Formula  Symmetry  System  Method  Remark  Result
CaZnHf2O6  Imm2  -  r²SCAN+D3(BJ)-ATM  doubtful: it includes the strain energy of another functional's geometry  heat of formation -3.22 eV atom⁻¹
ScPd5As  P4/mmm  -  SevenNet-l3i5 (machine-learned potential)  -  incompressibility 142 GPa
Sn4Se5  I4/m  in the unit cell of Sn4S5  DFT-PBEsol  -  density of states N(E) averaged over approximately E_F ± 0.2 eV 0.430 states/eV per atom
Ag2ZnSiSe4  Pmn21  -  hybrid DFT (HSE06)  -  computed band gap E_g 1.61 eV
L12 CrPt3  -  -  DFT (r2SCAN)  -  frequency of the lowest Γ-point optical mode (negative values denote imaginary frequencies) 119.2 cm⁻¹
In4Se3S  R3m  at p = 2 GPa  r²SCAN+D4  -  computed band gap E_g 0.93 eV
Ba2PbF6  Immm  (010) biaxial strain, ε = +0.8%  MS-B86bl  -  V/N 19.9 A^3/atom
Mg2In  Immm  -  DFT-PBEsol  -  density of states N(E) averaged over approximately E_F ± 0.2 eV 0.361 states/eV per atom; Fermi-surface average of v_F 10.50 10⁵ m/s; Hill shear modulus 17.66 GPa; E_Hill 46.66 GPa; intraband plasma frequency ω_p (isotropic average) 8.011 eV; ρ_0λ averaged over transport directions 10.33 10⁻¹⁶ Ω m²